Simulation summary

According to r²SCAN+rVV10, Hg₅Cd₃₁Te₂₈Se₈ (P4̄m2) has an E_form of -0.47 eV/atom. At the r²SCAN+rVV10 level, SrLa3Sb4 (Cmmm) shows an E_form of -1.36 eV/atom. According to r2SCAN, Ag4PbHgZn4(AsO4)6 (C2) has an E_form of -1.20 eV/atom. At the r2SCAN level, Sc₁₀Zr₁₀Ru₁₅Ag₉Si (I4) shows an E_form of -0.57 eV/atom. At the r²SCAN+rVV10 level, BaCaSb (I4/mmm) shows an E_form of -1.16 eV/atom. According to r²SCAN+rVV10, Li₂ZnSe₂ (Pmm2) has an E_form of -1.14 eV/atom. At the r²SCAN+rVV10 level, CoNiGeAs (Pmn2₁) shows an E_form of -0.24 eV/atom. According to r2SCAN, LiRuAl₂ (P4/mmm) has an E_form of -0.53 eV/atom. At the r2SCAN level, RbTa₂₂Nb₄S₄ (P4/mmm) shows an E_form of -0.34 eV/atom. At the r2SCAN level, Cs₂Zn₂BeTe₄ (Ibam) shows an E_form of -0.83 eV/atom. According to r2SCAN, Y2Ni3Ga (R-3m) has an E_form of -0.46 eV/atom. At the r²SCAN+U level, B-type Nd2O3 (C2/m) shows an E_form of -3.70 eV/atom. As measured, Nd2O3 (P-3m1) has a formation enthalpy of -435.1 kcal/mol.